Computed values

crystal & symmetry & system & theory & remark & result \\
\hline
bare, unpassivated (0001) surface of the α polymorph of Al$_{2}$O$_{3}$ & - & surface Al atom (bonded to 3 O, and to Ru of the adsorbate; 0.5 Å above the adsorbate-free surface's top heavy atom) beside intact adsorbed RuCp2, coverage 0.73 per nm² & HSE06 ΔSCF on r2SCAN+rVV10 geometries & its lab check passed, but had no case like this & binding energy offset of the aluminum 2p3/2 photoemission peak from the substrate's own peak -0.33 eV \\
pair of neutral Cl and Fe atoms in vacuum & - & lowest electronic state found, head-on collision, by centre-of-mass energy & scalar-relativistic CCSD(T) & not checked against measurements & distance of closest approach at 10 eV 1.367 Å; distance of closest approach at 30 eV 1.158 Å; distance of closest approach at 100 eV 0.892 Å; distance of closest approach at 300 eV 0.691 Å; distance of closest approach at 1000 eV 0.4752 Å; distance of closest approach at 3000 eV 0.3184 Å \\
amorphous SiO2 with 4.1 OH per nm² & - & reaction O-H* + MoO2Cl2 → O-MoO2Cl* + HCl at a full inhibitor layer of butylphosphonic acid (bound by BuPO3H2 + OH* → PC4H10O3* + H2O; 3.4 per nm²), less one molecule per cell,, 1.45 nm² cell, gas at 10 Pa & transition-state theory on optB88-vdW//r2SCAN+rVV10 & not checked against measurements; an unconfirmed saddle; one patch of a glass that a learned potential made; the slab has a lower form; with estimated vibrations & base-10 logarithm of the unimolecular rate constant from the adsorbed state in s⁻¹ at 400 °C 4.9 \\
TiO$_{2}$(110) (rutile, initially clean) + 0.9 HCl(ads) per nm² & - & 1.15 nm² cell & HSE06//r2SCAN+rVV10 & sensitive to the slab's thickness & vacuum potential energy step change from the unmodified surface, relative to the deep-slab potential 0.15 eV \\
V3B4 & Immm & (111) top surface, current along [1-10], single crystal with fully diffuse surfaces & r2SCAN + a Boltzmann size-effect model & not checked against measurements; its bulk resistivity comes from a calculation that missed its lab check & 295 K resistivity of a square nanowire, 5 nm × 5 nm cross-section 24.7 micro-ohm cm; 295 K resistivity of a square nanowire, 10 nm × 10 nm cross-section 17.2 micro-ohm cm; 295 K resistivity of a square nanowire, 20 nm × 20 nm cross-section 13.4 micro-ohm cm \\
the gas-phase protolysis IrCl(CO)3 + N2H4 → Ir(NH2NH)(CO)3 + HCl & - & - & collision-limit rate theory on r2SCAN-D4//ωB97X-D3(BJ) & the same calculation in ωB97M-V missed its lab check on rates; no saddle was found, and the real rate may be far lower & upper bound on log10(k$_{∞}$/cm³ molecule⁻¹ s⁻¹) at 100 °C -19.8; upper bound on log10(k$_{∞}$/cm³ molecule⁻¹ s⁻¹) at 200 °C -17.7; upper bound on log10(k$_{∞}$/cm³ molecule⁻¹ s⁻¹) at 300 °C -16.2; upper bound on log10(k$_{∞}$/cm³ molecule⁻¹ s⁻¹) at 400 °C -15.2 \\
short-circuited Pt(001)/PbTiO$_{3}$(001)/Pt(001) capacitor with a tetragonal P4mm film & - & 17 cation planes thick, ending in TiO2, fcc Pt strained to fit the film, abrupt single-domain model & LDA on r2SCAN+rVV10 geometries & not checked against measurements; a band edge may be pinned at the Fermi level & out-of-plane electric field in the film (negative when opposite to the polarization) -1.5 MV/cm \\
one Fe atom on free-standing monolayer 1T-TiS2 with one S vacancy in the upper face & - & where it lands from below & r2SCAN+rVV10 & - & Fe Bader charge 0.49 e; Hirshfeld atomic spin moment, Fe 2.42 μ_B; M$_{tot}$ 0.01 μ_B; distance of closest approach between Fe and S atoms 2.14 Å; distance of closest approach between Fe and Ti atoms 2.64 Å \\
silicon (Si) & #227 & silicon vacancy at the full 60° dislocation, Burgers vector 1/2⟨110⟩, line along ⟨110⟩, glide plane (111), core structure: glide set, with a 5/7 ring and its core atoms paired along the line, one defect per 15.4 Å of line & HSE06 on r2SCAN geometries & the same calculation in r2SCAN missed its lab check & binding energy to the dislocation (positive = attractive) at a Fermi level 0.23 eV above the VBM 3.64 eV; binding energy to the dislocation (positive = attractive) at a Fermi level 0.73 eV above the VBM 3.64 eV \\
the reaction TiH(NH2)Cl* → Ti(NH2)Cl* + H* on N/Ti-terminated TiN(100) & - & - & r2SCAN+rVV10//rev-vdW-DF2 & this method puts whole depositions too far uphill & reaction energy at infinite separation of the adsorbed species 0.79 eV \\
wurtzite AlN & P63mc & N on Al's site, charge -2, spin 1, about Cs symmetry, nucleus: Al with 4 N at 1.88 to 1.90 Å, 5.41 Å from the atom with the most spin, mean of 2 alike & HSE06 hybrid DFT & - & local spin population from Voronoi analysis 0.002 electrons; spin-up minus spin-down p occupation in the atom's PAW sphere 0.001 electrons \\
vacant O site near the interface of SiO$_{2}$ on 4H-SiC (0001) and (000-1) & - & 3.4 Å into the amorphous SiO2 from interface 1, the Si face, (0001), of 4H-SiC against SiO2, at a site bonded to 2 Si & HSE06 hybrid DFT & one site in one model; shallow levels aren't counted & stable charge state in the p-type limit (E$_{F}$ at the top of the 4H-SiC valence band) 2 e; thermodynamically stable charge state with the Fermi level at the 4H-SiC CBM 0.00 e \\
the asymmetric 43.1° grain boundary (3 -15 5)/(13 -9 3) (Σ37) in fcc Cu & - & - & r2SCAN meta-GGA & - & largest-hole radius (distance to nearest atomic nucleus) 2.08 Å \\
aqueous-phase reaction between H$_{2}$O and Si(OH)$_{3}$(OGa(OH)$_{2}$(H$_{2}$O)) producing Si(OH)$_{4}$ and Ga(OH)$_{3}$(H$_{2}$O) & - & undissociated molecules at 1 mol/L in pure water, no explicit solvent & ωB97M-V/C-PCM//B3LYP-D4 & checked against only a few measurements & Gibbs free energy change for the reaction at 25 °C 16.5 kJ/mol \\
the gas-phase ligand exchange NbI5 + SiH2Cl2 → NbClI4 + SiH2ClI & - & - & ωB97X-D3(BJ) & - & molar reaction entropy Δ$_{r}$S at T = 298 K and p = 1 bar 15.0 J/(mol K); ΣZPE(products) − ΣZPE(reactants) -0.4 kJ/mol \\
thermal ALD of Mo on Mo(110) using MoI$_{4}$ and Zn(C$_{2}$H$_{5}$)$_{2}$ & - & doses: 10 Pa for 2 s then 100 Pa for 10 s, with 5 s purges & a mean-field microkinetic model on RPBE//rev-vdW-DF2 (worse than guessing on published processes) & this model missed its lab check; unlimited, CVD-like growth from an endless supply of gas, with solid C favoured & net Mo atom uptake per ALD cycle at 300 °C 9.1 atoms/nm²; net Mo atom uptake per ALD cycle at 400 °C 49 atoms/nm² \\
solid Sn(C10H18P2) (C10H18P2 has SMILES CC(C)(C)C1=PC(C(C)(C)C)=P1) & - & molecular crystal, space group C2/c, 2 formula units per primitive cell & rev-vdW-DF2 & this method missed its lab check on differences between like compounds & change in zero-point vibrational energy (ZPVE) upon sublimation -0.6 kJ/mol \\
free-standing (001) slab of monoclinic (P21/c) HfO$_{2}$ with 2 cation layers & - & in-plane lattice relaxed, with areas as cut, bare & r2SCAN+rVV10 & not checked against measurements; the film left that phase as it relaxed, and what it became depends on the search & slab energy in excess of the bulk crystal divided by the total area of both surfaces 1.129 J/m^2; E$_{rel}$ (reference: bulk monoclinic P21/c) 929.2 meV per cation; absolute vacuum-level difference between the two surfaces 0.00 eV \\
Ni at the Σ11 STGB (boundary plane (113), tilt axis [1-10]) in fcc Rh & - & substituting for Rh, 8.35 solute atoms per nm² & GGA-PBEsol & the functionals differ on the solute's moment & moment on the Ni solute atom 0.00 μ_B \\
Gd-doped wurtzite GaN with Gd on 33.3% of cation sites & - & (0001) film at +2% biaxial strain, one quasi-random Ga32Gd16N48 cell, single domain & r2SCAN meta-GGA & the same calculation in r2SCAN+rVV10 missed its lab check & effective piezoelectric coefficient d$_{33}$,f of a clamped film along the film normal 8.92 pm/V \\
(0001)-oriented wurtzite GaN between short-circuited (110)-oriented WSi$_{2}$ electrodes & - & 8 cation planes thick, tetragonal WSi2 strained to fit the film, abrupt single-domain model, at the interface that the polarization points toward & r2SCAN+rVV10 & not checked against measurements; the electrode is strained by up to 6.1%; an electrode reconstructed & Ga(film)–Si(electrode) contacts per unit interface area 2.5 per nm²; minimum Ga(film)–Si(electrode) interatomic distance d$_{min}$ 2.42 Å; average Ga–Si contact length (Ga in the film, Si in the electrode) 2.45 Å; Ga(film)–W(electrode) contacts per unit interface area 8.9 per nm²; minimum Ga(film)–W(electrode) interatomic distance d$_{min}$ 2.59 Å; average Ga–W contact length (Ga in the film, W in the electrode) 2.92 Å \\
the reaction 11/2 [Al(N(CH3)2)3]2(g) + 2 TaF5(g) → Ta2Al(s) + 10 Al(N(CH3)2)2F(g) + 13 CH3NCH2(g) + 13/2 H2(g) & - & - & ωB97M(2) with measured sublimation enthalpies and rev-vdW-DF2's formation energy of the solid & the same calculation in ωB97M-V missed its lab check & Δ$_{r}$H(298 K) 25.56 eV \\
amorphous In-Ga-Zn oxide (In:Ga:Zn = 1:3:6) & - & Ga atom (bonded to 4 O at 1.80 to 1.92 Å), defect-free, quenched sample 3 & r2SCAN with semicore states & such values missed their lab check; a learned potential made the glass & ⁷¹Ga quadrupole coupling constant (C_Q) -20.5 MHz \\
bare Al(111) & - & C atom (in C8H10O2Ru; bonded to 3 H and C; one of 2 alike) of the adsorbed product of the step Ru(dmbd)(CO)3 → Ru(dmbd)(CO)2* + CO* (dmbd = 2,3-dimethylbutadiene), coverage 0.91 per nm² & RPBE ΔSCF on r2SCAN+rVV10 geometries & its lab check passed, but had no case like this; the product may have lower forms & C 1s core-electron binding energy (CEBE) from E$_{F}$ on a scale anchored to one measured line 285.12 eV \\
amorphous In-Ga-Zn oxide (In:Ga:Zn = 3:2:1) & - & O atom (neighbours In at 2.13 Å (which has 5 O), Zn at 2.15 Å (4 O), In at 2.17 Å (5 O), In at 2.18 Å (5 O); 2.94 Å from the defect) at an O vacancy holding one H (charge -1; as H on metal; the missing O was bonded to 3 In and 1 Ga; nearest metals Ga at 2.0 Å, In at 2.3 Å, In at 2.3 Å, In at 2.8 Å and Zn at 3.5 Å) & HSE06 on r2SCAN geometries & such values missed their lab check; a learned potential made the glass; it may ionize in a larger cell; metals trap two of the electrons, and in HSE06 such forms are almost never as stable as charge +1; includes a lasting rearrangement of the glass & ¹⁷O quadrupolar coupling constant C_Q 3.46 MHz; asymmetry parameter of the nuclear quadrupole interaction 0.18 \\
hydroxylated MgO(111), with 13.1 bridging OH per nm² & - & reaction O-Mg(C5H5)* + H2O → O-Mg(OH)* + CpH (co-reactant's ligand exchange; following O-H* + MgCp2 → O-Mg(C5H5)* + CpH; the grafted Mg is bonded to one O and two OH of the surface), 0.91 nm² cell & RPBE//r2SCAN+rVV10 & r2SCAN+rVV10 missed its lab check on barriers; a lower path may exist & barrier height referenced to the adsorbed state 0.73 eV; apparent barrier referenced to separated reactants 0.53 eV; barrier for the back reaction of the adsorbed products 0.29 eV; ΔE‡_overall, largest rise from any state to a subsequent one, desorption step included 0.73 eV \\
gas-phase dissociation GeCl2(thf)⁻ (in loosely held pieces) → GeCl2⁻ + THF & - & thf: tetrahydrofuran & ωB97M-V//ωB97X-D3(BJ) & not checked against measurements & dissociation energy D_0 0.35 eV \\
aqueous [Fe(CN)6]⁴⁻ & - & octahedral, singlet, ligand bound by 6 C; ligand, in any protonation state: cyanide & ωB97M-V/SMD//B3LYP-D4 with no outer waters & - & IAO net charge q(Fe) 0.57 e; average CN ligand charge (IAO) -0.76 e \\
gas-phase dissociative ionization e⁻ + ZrF4(thf) → ZrF3(thf)⁺ + F + 2 e⁻ & - & thf: tetrahydrofuran & ωB97M-V//ωB97X-D3(BJ) & not checked against measurements & thermodynamic energy threshold E$_{thr}$ at 0 K 12.26 eV \\
dissociative ionization of gaseous MnI(CO)$_{2}$ to MnI(CO)⁺ + CO + 2e⁻ by electron impact & - & - & ωB97M-V//ωB97X-D3(BJ) & not checked against measurements & thermodynamic energy threshold E$_{thr}$ at 0 K 7.70 eV \\
ferroelectric lithium tantalate & - & La$_\text{Ta}$ & r2SCAN with HSE06 band edges & - & zero-phonon line for electron capture in charge state +2 3.78 eV; reorganization energy for electron capture by the q = +2 defect 3.34 eV; mean phonon energy ħω for electron capture at q = +2 42 meV; lower bound on the Huang–Rhys factor S for electron capture in charge state +2 80.4; classical ΔE$_{b}$ for nonradiative electron capture at charge +2 0.01 eV \\
amorphous InGaZnO_x (In/Ga/Zn molar ratio 2/1/2) & - & In atom (bonded to 6 O at 2.12 to 2.35 Å), defect-free, quenched sample 2 & HSE06 on r2SCAN geometries & such values missed their lab check, which had only other elements; a learned potential made the glass & ¹¹⁵In nuclear quadrupole coupling constant (C_Q) 175 MHz \\